{"formula": "MgCd4S4Te", "sg": "No. 160", "case": "+2.4% axial strain in the [0001] direction", "xc": "HSE", "mean transverse strain [%]": -0.683}
{"formula": "ε-tellurium tetraiodide", "case": "+1.5% axial strain in the [001] direction", "xc": "r2SCAN+D3(BJ)", "mean transverse strain [%]": -0.362}
{"formula": "LiH4PCO3", "sg": "No. 14", "case": "+1.2% axial strain in the [010] direction", "xc": "r2SCAN+D3(BJ)", "remark": "doubtful: the cell may not be fully relaxed", "mean transverse strain [%]": -0.506}
{"formula": "Ba2CdN2", "sg": "No. 139", "case": "-0.5% axial strain in the [110] direction", "xc": "r²SCAN", "mean transverse strain [%]": 0.098}
{"formula": "delafossite RhPdO2", "case": "-2.4% axial strain in the [0001] direction", "xc": "r²SCAN", "mean transverse strain [%]": 1.091}
{"formula": "CsBrF6", "sg": "R-3m", "case": "+1.5% uniaxial strain along [0001]", "xc": "HSE", "mean transverse strain [%]": -0.456}
{"formula": "HgGeBi2", "sg": "No. 122", "case": "-1.6% axial strain in the [110] direction", "xc": "r²SCAN", "mean transverse strain [%]": 0.556}
{"formula": "C40 titanium disilicide", "sg": "No. 180", "case": "+1.5% axial strain in the [1-100] direction", "xc": "r²SCAN", "mean transverse strain [%]": -0.169}
{"formula": "Ba3Ta2CrO9", "sg": "No. 164", "case": "-2% axial strain in the [0001] direction", "xc": "r²SCAN", "mean transverse strain [%]": 0.513}
{"formula": "Sc3Ga2Al2N7", "sg": "No. 160", "case": "-1.2% axial strain in the [11-20] direction", "xc": "HSE", "mean transverse strain [%]": 0.274}
{"formula": "In3Al2P2Sb3", "sg": "No. 160", "case": "-1.2% axial strain in the [1-100] direction", "xc": "r²SCAN", "mean transverse strain [%]": 0.324}
{"formula": "Ti6MoFe", "sg": "I4/mmm", "case": "+0.75% uniaxial strain along [001]", "xc": "r²SCAN", "mean transverse strain [%]": -0.195}
{"formula": "Zr3Co2Cu3", "sg": "No. 189", "case": "-0.75% axial strain in the [0001] direction", "xc": "r²SCAN", "mean transverse strain [%]": 0.295}
{"formula": "NbMoSe4", "sg": "No. 164", "case": "-0.75% axial strain in the [11-20] direction", "xc": "r2SCAN+D3(BJ)", "mean transverse strain [%]": 0.149}
{"formula": "YIr2Si2", "sg": "P4/nmm", "case": "-2.4% uniaxial strain along [001]", "xc": "r²SCAN", "mean transverse strain [%]": 0.863}
{"formula": "W6Cu7", "sg": "R-3m", "case": "+1% uniaxial strain along [1-100]", "xc": "r²SCAN", "mean transverse strain [%]": -0.386}